Calculated properties

compound	case	theory	remark	core-level O 1s binding-energy shift (relative to its element's mean in the defect-free film) [eV]
amorphous InGaZnO$_{4}$ with a low mass density of 4.75 g cm⁻³	O atom (neighbours Ga at 1.81 Å (which has 4 O), Zn at 1.86 Å (3 O), In at 2.44 Å (4 O); 3.69 Å from the defect) at an O vacancy holding one H (charge -1; as H on metal; the missing O was bonded to 2 In and 1 Ga; nearest metals Ga at 1.7 Å, In at 2.6 Å, Ga at 3.2 Å, Zn at 3.3 Å and In at 3.5 Å)	r²SCAN ΔSCF	not checked against measurements; a learned potential made the glass; it may ionize in a larger cell; metals trap two of the electrons, and in HSE06 such forms are almost never as stable as charge +1; without the cell's charged background, about 0.2 eV higher per unit of positive charge	-0.89